[r2SCAN+rVV10] amorphous Al2O3–La2O3–SiO2 (77.8 mol% Al2O3, 7.4 mol% La2O3, 14.8 mol% SiO2) (remark: a learned potential made the glass; this method failed its lab check; its conductivities tend to be low): Allen-Feldman thermal conductivity (600 K) = 1.55 W/(m K)